Computed values

PBE gives K2S3Ti (Cmc21, orthorhombic) a calculated band gap of 1.2 eV.
r²SCAN predicts that Ca2Fe3O8 (C2/m, monoclinic) has a formation energy of -2.0 eV per atom.